DFT results

monoclinic Zn2MgO3 in Cm, #8; LDA; formation enthalpy: -2.26 eV per atom